First-principles data

Crystal, Functional, Result
F-43m CuI(110)/F-43m InP(110), r2SCAN+rVV10 with HSE06 band edges, E_v(CuI) - E_v(InP) 0.124 eV; E_c(CuI) - E_c(InP) 1.30 eV
Pmc21 InGaN2(100) [wurtzite (11-20)]/I4/mcm AgAuF4(100), r2SCAN+rVV10 with HSE06 band edges, E_v(InGaN2) - E_v(AgAuF4) 0.128 eV; E_c(InGaN2) - E_c(AgAuF4) -0.578 eV
I-42d CuAlSe2(110)/P-43m Cu3TaS4(110), r2SCAN+rVV10 with HSE06 band edges, E_v(CuAlSe2) - E_v(Cu3TaS4) 0.0860 eV; E_c(CuAlSe2) - E_c(Cu3TaS4) -0.451 eV
P-4m2 Si3Ge(110) [diamond structure (100)] on Pm-3m PbTiO3(100), r2SCAN+rVV10 with HSE06 band edges, E_v(Si3Ge) - E_v(PbTiO3) 2.08 eV; E_c(Si3Ge) - E_c(PbTiO3) 0.199 eV